First-principles data

We ran r2SCAN+rVV10 on cubic BaTe(100) grown on cubic MgTe$_{2}$(100) and found that its work of separation W$_{sep}$ is 0.461 J/m², its shortest film–substrate distance is 3.40 Å and its interfacial dipole is -1.08 eV.
We ran HSE06+SOC on a Ga$_{0.1875}$In$_{0.8125}$As/AlSb$_{0.4375}$As$_{0.5625}$ heterostructure grown on InAs(001) and found that its CBO (AlSb0.4375As0.5625 relative to Ga0.1875In0.8125As) is 0.976 eV, its VBO (Ga0.1875In0.8125As relative to AlSb0.4375As0.5625) is 0.0529 eV, its calculated band gap of Ga0.1875In0.8125As is 0.262 eV and its calculated band gap of AlSb0.4375As0.5625 is 1.29 eV.